First-principles data

With HISS, we obtain for Ta on the Ga site in CuAu-I ordered In₀.₅Ga₀.₅As (net spin 0 μB at charge +2 and 1 μB at charge +1) (remark: such values missed their lab check) a vertical emission energy if radiative (electron capture at charge +2) of 0.69 eV and a vertical photoionization energy (hole release from charge +2) of 0.26 eV. Calculations on As on the Ga site in beta-Ga₂O₃ (No. 12) (on the Ga site with 6 O neighbours at a mean 2.00 Å, net spin 1 μB at charge +1 and 0 μB at charge 0, in a metastable form at charge +1) with r2SCAN meta-GGA (remark: one charge is never the lowest (negative U); such energies were too low in their lab check) yield a vertical emission energy if radiative (electron capture at charge +1) of 0.12 eV and a vertical photoionization energy (electron release from charge 0) of 2.30 eV. Calculations on interstitial Si in zinc-blende SiC (net spin 1 μB at charge +1 and 0 μB at charge 0) with DD-r2SCAN (remark: one charge is never the lowest (negative U); such values missed their lab check) yield a vertical emission energy if radiative (electron capture at charge +1) of 0.59 eV, a vertical photoionization energy (electron release from charge 0) of 1.22 eV, a vertical emission energy if radiative (hole capture at charge 0) of 1.38 eV and a vertical photoionization energy (hole release from charge +1) of 2.02 eV. With HSE06 hybrid DFT, we obtain for Pt on the Al site in wurtzite AlN (No. 186) (net spin 3 μB at charge 0 and 2 μB at charge -1) (remark: such energies were too low in their lab check) a vertical emission energy if radiative (electron capture at charge 0) of 2.16 eV, a vertical photoionization energy (electron release from charge -1) of 3.38 eV, a vertical emission energy if radiative (hole capture at charge -1) of 2.21 eV and a vertical photoionization energy (hole release from charge 0) of 3.44 eV. With DD-r2SCAN, we obtain for Au on Si's site next to interstitial Mn in diamond cubic Si (Fd-3m) (net spin 4 μB at charge 0 and 5 μB at charge -1) (remark: such values missed their lab check) a vertical emission energy if radiative (electron capture at charge 0) of 0.25 eV, a vertical photoionization energy (electron release from charge -1) of 0.42 eV, a vertical emission energy if radiative (hole capture at charge -1) of 0.73 eV and a vertical photoionization energy (hole release from charge 0) of 0.90 eV. With HSE06 hybrid DFT, we obtain for N in an interstitial position in baddeleyite (ZrO₂) (net spin 0 μB at charge +1 and 1 μB at charge 0, in a metastable form at charge +1) (remark: a lower electronic state was found; one charge is never the lowest (negative U); the host also self-traps holes; such energies were too low in their lab check) a vertical emission energy if radiative (hole capture at charge 0) of 0.41 eV. With DD-r2SCAN, we obtain for Pt in an interstitial position in alpha-Al₂O₃ (No. 167) (net spin 0 μB at charge +2 and 1 μB at charge +1) (remark: such values missed their lab check) a vertical emission energy if radiative (electron capture at charge +2) of 3.28 eV, a vertical photoionization energy (electron release from charge +1) of 7.41 eV, a vertical emission energy if radiative (hole capture at charge +1) of 2.74 eV and a vertical photoionization energy (hole release from charge +2) of 6.87 eV. Calculations on the Nb-Si pair (Nb(Hf)–Si(Hf)) in monoclinic HfO₂ (net spin 0 μB at charge +1 and 1 μB at charge 0) with HISS (remark: the host also self-traps holes; such values missed their lab check) yield a vertical emission energy if radiative (hole capture at charge 0) of 3.45 eV and a vertical photoionization energy (hole release from charge +1) of 5.48 eV. Calculations on N on the O site in hexagonal La₂O₃ (No. 164) (net spin 1 μB at charge +6 and 0 μB at charge +5, in a metastable form at charge +5) with HISS (remark: it has rearranged away from the named sites; one charge is never the lowest (negative U); an unsure charge correction; such values missed their lab check) yield a vertical emission energy if radiative (electron capture at charge +6) of 3.13 eV. Calculations on the C-vacancy pair (C(As)–V(As)) in zinc-blende GaAs (net spin 1 μB at charge +1 and 0 μB at charge 0) with r2SCAN meta-GGA (remark: one charge is never the lowest (negative U); one charge would lose its carrier to a band; such energies were too low in their lab check) yield a vertical emission energy if radiative (electron capture at charge +1) of 0.45 eV and a vertical photoionization energy (hole release from charge +1) of 0.50 eV. Calculations on Zn on the Mg site in cubic MgO (No. 225) (net spin 1 μB at charge +1 and 0 μB at charge 0) with HISS (remark: such values missed their lab check) yield a vertical emission energy if radiative (electron capture at charge +1) of 6.46 eV and a vertical photoionization energy (hole release from charge +1) of 1.35 eV. With HSE06 hybrid DFT, we obtain for Hf on Si's site next to interstitial O in beta-Si3N4 (P63/m) (net spin 0 μB at charge 0 and 1 μB at charge -1) (remark: a lower electronic state was found; one charge is never the lowest (negative U); such energies were too low in their lab check) a vertical emission energy if radiative (electron capture at charge 0) of 0.21 eV and a vertical photoionization energy (hole release from charge 0) of 5.56 eV. Calculations on Te on O's site in bixbyite In2O3 (Ia-3) (net spin 0 μB at charge +4 and 1 μB at charge +3) with DD-r2SCAN (remark: it has rearranged away from the named sites; one charge is never the lowest (negative U); the host also self-traps holes; such values missed their lab check) yield a vertical emission energy if radiative (hole capture at charge +3) of 1.13 eV. Calculations on the P-vacancy pair (P(Ge)–V(Ge)) in zinc-blende Si₀.₅Ge₀.₅ (an ordered alloy, net spin 1 μB at charge 0 and 0 μB at charge -1) with DD-r2SCAN (remark: the same atoms are lower as another defect; it has rearranged away from the named sites; a lower electronic state was found; such values missed their lab check) yield a vertical emission energy if radiative (electron capture at charge 0) of 0.36 eV and a vertical photoionization energy (hole release from charge 0) of 0.74 eV. Calculations on As on the Ga site in zinc-blende GaP (net spin 1 μB at charge +1 and 0 μB at charge 0) with r2SCAN meta-GGA (remark: such energies were too low in their lab check) yield a vertical emission energy if radiative (electron capture at charge +1) of 0.82 eV, a vertical photoionization energy (electron release from charge 0) of 1.15 eV, a vertical emission energy if radiative (hole capture at charge 0) of 0.70 eV and a vertical photoionization energy (hole release from charge +1) of 1.02 eV. Calculations on the S-H pair (S(O)–Hᵢ) in low quartz (SiO₂) (net spin 1 μB at charge 0 and 0 μB at charge -1, in a metastable form at charge -1) with DD-r2SCAN (remark: one charge is never the lowest (negative U); such values missed their lab check) yield a vertical emission energy if radiative (electron capture at charge 0) of 1.13 eV, a vertical photoionization energy (electron release from charge -1) of 6.68 eV, a vertical emission energy if radiative (hole capture at charge -1) of 3.90 eV and a vertical photoionization energy (hole release from charge 0) of 9.45 eV.